{"compound": "cyclo[CH2CH2CH2CH2CH2CH2CH2CH2] adsorbed on Rh(100)", "method": "rev-vdW-DF2", "remark": "this method missed its lab check", "E_ads (negative if bound) [eV]": -0.87, "formation energy ΔE_f with respect to gaseous CH₄ and H₂ [eV]": 4.60}
{"compound": "amorphous In-Ga-Zn oxide (In:Ga:Zn = 1:3:6)", "system": "O atom (bonded to 1 In, 1 Ga and 2 Zn; to 1 In and 3 Zn without the defect; 1.72 Å from the defect) at an O vacancy (charge 0; the missing O was bonded to 2 Ga and 1 Zn; nearest metals Ga at 1.0 Å, Ga at 2.0 Å, Zn at 2.4 Å, Zn at 3.1 Å and Zn at 3.6 Å)", "method": "r²SCAN", "remark": "such values missed their lab check; a learned potential made the glass", "C_Q (e²qQ/h) of ¹⁷O [MHz]": 2.95, "EFG tensor asymmetry": 0.89}
{"compound": "PH₃ on AlN(0001) with 75% of top Al sites capped by OH and 25% by H₂O", "system": "molecularly adsorbed at 1.00 per nm²", "method": "r²SCAN+rVV10", "remark": "not checked against measurements; the slab has an unscreened polarization field; the surface is metastable, as it has a lower form", "adsorption energy E_ads (negative = exothermic) [eV]": -0.24}
{"compound": "interstitial H near the interface of SiO2 on 4H-SiC(11-20)", "system": "1.8 Å into the amorphous SiO2 from interface 1, bonded to 1 O at charge +1, bonded to 1 O at charge -1", "method": "TASK", "remark": "one site in one model; a metastable level in HSE06; its rebonding leaves an atom further out short of a bond; the defect moves or rebonds away from this site; the H stays a proton, with its electrons on the stack's own atoms; its depth differs with its charge; the same calculation in HSE06 missed its lab check", "thermodynamic transition level ε(+1/0) relative to the 4H-SiC valence band maximum [eV]": 1.59}
{"compound": "wurtzite ZnS alloyed with Mg at 4.17% of the cation sites", "system": "fully relaxed, single Zn₄₆Mg₂S₄₈ SQS", "method": "HSE06", "remark": "not checked against measurements", "static k value perpendicular to the c-axis at fixed strain": 8.02, "low-frequency dielectric constant for E ∥ c, clamped cell": 8.54, "ordinary component of the high-frequency dielectric tensor, E ⊥ c": 5.01, "out-of-plane optical dielectric constant (parallel to c)": 5.10}
{"compound": "β-Ga₂O₃", "space_group": "C2/m", "system": "Si_O, threefold-coordinated O site with two tetrahedral Ga neighbors, neutral charge state, Si relaxed off-center, defect concentration 1×10²⁰ cm⁻³, directionally averaged", "method": "r²SCAN + T-matrix and Boltzmann transport", "remark": "this method missed its lab check; probably a little high, from the phonon mesh", "lattice thermal conductivity reduction at 300 K [%]": 22, "defect-induced thermal resistivity at 300 K [m K/kW]": 15}
{"compound": "niobium-doped rutile GeO₂ (P42/mnm), 2.08% Ge-site substitution, 7.5×10²⁰ cm⁻³", "system": "neutral dopants in a periodic supercell, undoped r2SCAN lattice parameters, without SOC", "method": "TASK on r²SCAN geometries", "remark": "not checked against measurements", "spin magnetic moment per dopant atom [μ_B]": 1, "local magnetization on Nb [μ_B]": 0.82, "magnetic moment on the atoms neighboring Nb [μ_B]": -0.12}
{"compound": "monoclinic HfO₂", "system": "nearest-neighbor Sn_Hf–Nᵢ pair, charge 0, spin 1/2, about C1 symmetry, nucleus: O with 1 N at 1.32 Å and 2 Hf at 2.15 to 2.48 Å, part of the defect, 1.32 Å from the atom with the most spin", "method": "HSE06", "¹⁷O principal hyperfine coupling constant (smallest in magnitude) [MHz]": 26.7, "¹⁷O A-tensor eigenvalue of intermediate magnitude [MHz]": 30.6, "¹⁷O HFC principal value A_ii (greatest in magnitude) [MHz]": -166, "core-polarization contribution to the ¹⁷O isotropic hyperfine coupling constant [MHz]": 54.1}
{"compound": "MoO₂I on the Mo/Si-terminated (110) surface of tetragonal MoSi₂", "method": "RPBE//rev-vdW-DF2", "remark": "the same calculation in rev-vdW-DF2 missed its lab check", "E_ads (negative if bound) [eV]": -3.32, "reaction energy to form it from solid molybdenum and gaseous HI, H₂O and H₂ [eV]": -2.06}
{"compound": "gaseous Hf(OiPr)", "system": "name: isopropoxohafnium", "method": "binary-encounter-Bethe (BEB) theory on G0W0 levels//ωB97X-D3(BJ)", "remark": "not checked against measurements", "total electron-impact ionization cross section at 50 eV [Å²]": 17.0, "total electron-impact ionization cross section at 70 eV [Å²]": 17.2, "total electron-impact ionization cross section at 100 eV [Å²]": 16.4, "total electron-impact ionization cross section at 200 eV [Å²]": 12.7, "total electron-impact ionization cross section at 500 eV [Å²]": 7.33, "total electron-impact ionization cross section at 1000 eV [Å²]": 4.42}
{"compound": "hexagonal La2O3", "space_group": "P-3m1", "system": "C on O's site, net spin 1 μB at charge +1 and 2 μB at charge 0, in a metastable form at charge +1", "method": "HSE06", "remark": "one charge is never the lowest (negative U); a lower electronic state was found; such energies were too low in their lab check", "vertical luminescence energy for conduction-band electron capture, initial defect charge +1 [eV]": 2.73, "Franck-Condon photoionization energy for electron release from charge 0 [eV]": 4.26}
{"compound": "a-Al₂O₃ with OH coverage of 7.2 nm⁻²", "system": "surface O atom (bonded to Al, and to Si of the adsorbate; 0.1 Å below the adsorbate-free surface's top heavy atom) beside the adsorbed product of the step O-H* + SiH3(NiPr2) → O-SiH3* + HNiPr2, adsorption density 0.90 nm⁻²", "method": "HSE06 ΔSCF on r²SCAN+rVV10 geometries", "remark": "its lab check passed, but had no case like this; one small patch, and a learned potential made the glass; the surface is metastable, as it has a lower form; the product may have lower forms", "O 1s BE (vs. E_vac of the adsorbate-free surface, one-point calibration to experiment) [eV]": 535.89, "O 1s core-level shift with respect to the substrate line [eV]": -0.10}
{"compound": "Ta-site Pd in amorphous Ru₃₇Ta₃₇N₂₆", "system": "averaged over sites", "method": "r²SCAN", "remark": "not checked against measurements; a learned potential made the glass; only 2 sites gave a value", "substitution energy relative to bulk Pd and bulk Ta [eV]": 2.00}
{"compound": "a shorted capacitor of tetragonal (P4mm) KNbO3 (001) between SrO-ended SrNbO3(001) electrodes", "system": "17 cation planes thick, ending in NbO2, cubic perovskite SrNbO3 strained to fit the film, started as one domain, polarity named as it started", "method": "RPBE on r²SCAN+rVV10 geometries", "remark": "not checked against measurements; the film split into two opposed domains, so its polarization and field are only means; sensitive to the k-mesh; carriers spilled into the film in r2SCAN+rVV10, so barriers and fields reflect a pinned band edge, not the interface; rough, as the potential in the film isn't linear", "internal electric field along the film normal (positive along the polarization) [MV/cm]": 0.3}
{"compound": "aqueous Si-N bond scission in SiF₃-NHSi(NH₂)₃ (a cluster representing silicon nitride) by HF in the presence of H₃O⁺", "system": "microsolvated by 3 additional H2O, c(preassociated etchant) = 1 mol/L, associative path", "method": "B3LYP-D4/C-PCM", "remark": "this method missed its lab check; ωB97M-V's Si-N barriers are far below those from measured etch rates", "rise in G at 25 °C evaluated between the same two points as the ωB97M-V barrier [kJ/mol]": 38.9}
{"compound": "gaseous SeH(iPr)", "system": "name: hydrido(isopropyl)selenium", "method": "binary-encounter-Bethe (BEB) theory on G0W0 levels//ωB97X-D3(BJ)", "remark": "not checked against measurements", "total electron-impact ionization cross section at 70 eV [Å²]": 13.8, "total electron-impact ionization cross section at 100 eV [Å²]": 13.1, "total electron-impact ionization cross section at 200 eV [Å²]": 9.99, "total electron-impact ionization cross section at 500 eV [Å²]": 5.69, "total electron-impact ionization cross section at 1000 eV [Å²]": 3.41}
{"compound": "zero-bias junction of FE Hf₀.₅Zr₀.₅O₂(001) (Pca2_1) with O-terminated RuO₂(100) on both sides", "system": "8 cation planes thick, ordered alloy, rutile RuO2 strained to fit the film, abrupt single-domain model, polarization counted from cubic fluorite, with 1 O removed for each outermost cation at its top interface, polarized toward the top interface", "method": "RPBE on r²SCAN+rVV10 geometries", "remark": "not checked against measurements; an electrode reconstructed; an energy is sensitive to spin; the reference film became distorted at an interface; includes any change in the interface's reconstruction", "formation energy of the O-deficient interface from the stoichiometric one, referenced to O₂ at 0 K without correction [eV per O removed]": 2.36}
{"compound": "the gas-phase reaction In(SiCl3)Cl2 → InCl2 + SiCl3", "method": "a collision-limit estimate on CCSD(T)//PBE0-D3(BJ)", "remark": "not checked against measurements", "log₁₀ of the upper-bound high-pressure-limit rate coefficient in s⁻¹ at 400 °C": 0.0}
{"compound": "interstitial H near the interface of monoclinic ZrO2(001) on amorphous SiO2", "system": "6.8 Å into the amorphous SiO2 from interface 2, bonded to 1 O at charge +1, bonded to 1 Si at charge -1", "method": "r²SCAN", "remark": "one site in one model; its depth differs with its charge; the same calculation in HSE06 missed its lab check", "thermodynamic transition level ε(+1/-1) referenced to the valence band maximum of monoclinic ZrO₂ [eV]": 3.51}
{"compound": "gas-phase reaction SiI(CH₃)₃ + HI → SiI₂(CH₃)₂ + CH₄", "method": "CCSD(T)//ωB97X-D3(BJ)", "enthalpy change of the reaction at 298 K [kJ/mol]": -82.2}
{"compound": "I* on Ru(0001) with 2.9 pre-adsorbed CH₂CHCH₂* per nm²", "system": "1.02 nm² surface supercell", "method": "rev-vdW-DF2", "q_Bader(ads) [e]": -0.23, "ΔΦ_ads [eV]": 0.03, "harmonic ν_max of the adsorbate [cm-1]": 119}
{"compound": "a-GaZnO (Ga:Zn = 1:2)", "system": "Zn atom (bonded to 4 O; 2.52 Å from the defect) at interstitial H (charge -1; as a hydroxyl; nearest metals Ga at 2.4 Å, Zn at 2.4 Å, Zn at 2.5 Å, Zn at 2.6 Å and Zn at 2.7 Å)", "method": "LAK on r²SCAN geometries", "remark": "such values missed their lab check; a learned potential made the glass; metals trap two of the electrons, and in HSE06 such forms are almost never as stable as charge +1", "C_Q (e²qQ/h) of ⁶⁷Zn [MHz]": 18.9}
{"compound": "a-Si₂N₂O with 1.7 NH₂/nm², 3.4 OH/nm² and 3.4 NH/nm²", "system": "surface Si atom (bonded to O and 3 N, and to O of the adsorbate; 2.0 Å below the adsorbate-free surface's top heavy atom) beside intact adsorbed MeCHO, adsorption density 0.85 nm⁻²", "method": "r²SCAN on r²SCAN+rVV10 geometries", "remark": "one small patch, and a learned potential made the glass; the surface is metastable, as it has a lower form; at best metastable, as a reacted form is lower", "Si Bader charge (ground state) [e]": 3.13, "Bader charge of Si with the core hole (hole charge included) [e]": 3.07}
{"compound": "non-crystalline In–Ga–Zn oxide with [In]:[Ga]:[Zn] = 1:4:1", "system": "O atom (bonded to 3 Ga and 1 Zn at 1.88 to 2.15 Å), pristine, quenched model 8", "method": "HSE06 on r²SCAN geometries", "remark": "such values missed their lab check; a learned potential made the glass", "C_Q (e²qQ/h) of ¹⁷O [MHz]": -3.95}
{"compound": "Cl-modified Al(110) (13.3 Cl nm⁻² added to the bare surface)", "system": "recoil ejection of AlCl from the surface, kick along the outward normal to the group fragment of 1 Al and 1 Cl as a whole with ligands that it shared with its neighbours, which has 6 Al-Al and 1 Cl-Al bonds to the surface and whose Al lies 5.69 Å below the highest atom, 0.90 nm² cell at 0 K, one trajectory after a recoil of 6.039 eV, the departing fragment being the kicked atoms with any ligands that hung on them, less any that have broken away", "method": "r²SCAN molecular dynamics", "remark": "may be off, as the trajectory didn't conserve energy well", "rise of the departing fragment at a time of 13.57 fs [Å]": 0.57, "rise of the departing fragment at a time of 27.28 fs [Å]": 1.08, "rise of the departing fragment at a time of 44.15 fs [Å]": 1.58, "rise of the departing fragment at a time of 63.77 fs [Å]": 2.00, "rise of the departing fragment at a time of 97.7 fs [Å]": 2.55, "rise of the departing fragment at a time of 140.55 fs [Å]": 3.02}
{"compound": "clean GaP(110)", "system": "etch step CH2F2(g) → CH2F (on 1 P) + F (on 1 Ga) (CH2F2 breaking its C-F bond), surface unit cell of 1.25 nm²", "method": "rev-vdW-DF2//r²SCAN+rVV10", "remark": "not checked against measurements", "intrinsic activation energy (relative to the adsorbed reactant) [eV]": 0.84, "energy of the transition state relative to the isolated reactants [eV]": 0.54, "reverse activation barrier, E_a,rev [eV]": 1.73, "overall barrier (largest rise from any state to a later one) [eV]": 0.84}
{"compound": "Ta(CH₃O)₅(NH₂)* → Ta(CH₃OH)(CH₃O)₄(NH)* on the N-terminated ε-TaN(10-11) surface", "method": "r²SCAN+rVV10//rev-vdW-DF2", "remark": "this method puts whole depositions too far uphill", "reaction energy for separately adsorbed reactants and products [eV]": 0.17}
{"compound": "gaseous Cr(CO)5(NH3)⁺", "system": "doublet, cation of: amminepentacarbonylchromium", "method": "ωB97X-D3(BJ)", "zero-point energy E_ZP [eV]": 2.187}
{"compound": "HfSiO4", "space_group": "I41/amd", "system": "Al on Si's site next to interstitial H, charge +1, spin 1/2, about C1 symmetry, nucleus: Hf with 8 O at 2.05 to 2.31 Å, 2.2 Å from the atom with the most spin", "method": "DD-PBE0 on HSE06 geometries", "remark": "the isotropic part lacks core polarization", "¹⁷⁷Hf isotropic hyperfine parameter a_iso [MHz]": -13.9, "¹⁷⁷Hf dipolar HFC A_dip (A∥ = A_iso + 2A_dip) [MHz]": -0.80}
{"compound": "4H-SiC", "space_group": "P6₃mc", "system": "nearest-neighbor As_Si–S_C pair, 4H polytype, charge +1, on the Si site with 4 C at 1.89 to 1.90 Å and the C site with 4 Si at 1.88 to 1.90 Å, atom: S with 3 Si at 2.14 Å and 1 As at 2.67 Å, part of the defect", "method": "r²SCAN", "net Bader charge on S in the ground state [e]": -1.50}
{"compound": "(111) face of silicon whose topmost atoms each carry a single hydrogen atom", "system": "surface Si atom (bonded to H and 2 Si, and to S of the adsorbate; 0.3 Å above the adsorbate-free surface's top heavy atom) beside adsorbed atomic S, adsorption density 0.87 nm⁻²", "method": "r²SCAN ΔSCF on r²SCAN+rVV10 geometries", "remark": "its lab check passed, but had no case like this; at best metastable, as a reacted form is lower; a bond of the surface opens", "Si 2p3/2 BE (vs. E_vac of the adsorbate-free surface, one-point calibration to experiment) [eV]": 104.46, "Si 2p3/2 core-level shift with respect to the substrate line [eV]": 0.47, "initial-state part of BE(Si 2p3/2) − BE(substrate Si 2p3/2) [eV]": 0.10, "Si 2p3/2 final-state shift vs. the substrate line [eV]": 0.37}
{"compound": "rhombohedral LaAlO₃", "system": "nearest-neighbor Hf_Al–Sr_La pair, most stable geometry for each charge state", "method": "HSE06", "remark": "rough, as the host's stress is far from linear; not checked against measurements", "relaxation volume ΔV_rel of the 0 charge state [Å³]": 15.7, "strain derivative of the formation energy in charge state 0 under tensile biaxial strain in the (001) plane [meV/%]": -306, "lowest slope of formation energy vs. tensile strain among defect orientations, uniaxial stress along [100], charge 0 [meV/%]": -74, "highest slope of formation energy vs. tensile strain among defect orientations, uniaxial stress along [100], charge 0 [meV/%]": -58}